In4AsP3 (P-43m), C(P), chemically ordered alloy by HSE06 hybrid DFT -> C–In nearest-neighbour bond length for charge -1 2.22 Å, distance of the C atom from the lattice site, charge -1 0.01 Å